{"compound": "Ba/Ta co-substituted Pca2₁ ZrO₂ (Ba on 6.25% of cation sites, Ta on 12.5% of cation sites)", "system": "no applied stress, Zr₂₆Ta₄Ba₂O₆₄ quasirandom supercell (one configuration), homogeneous reversal via polar-spacer layer interchange", "method": "DFT (PBEsol)", "remark": "not checked against measurements", "energy barrier to polarisation reversal, ΔE_b [meV per formula unit]": 35.2, "total energy change on polarization reversal with the dopant configuration frozen [meV per formula unit]": -6.7, "spontaneous polarization P_s (half the switched charge along c) [μC cm⁻²]": 49.2}